Computed values

Task: estimate the PBE result for CHf₄N₄Ti (space group R3m) (-3% biaxial strain in the (10-10) plane).
Answer: electronic DOS in a window of about ±0.2 eV centered on the Fermi energy 0.269 states/eV per atom, strain energy per atom 34.90 meV atom⁻¹ and mean biaxial stress (tension positive) -16.96 GPa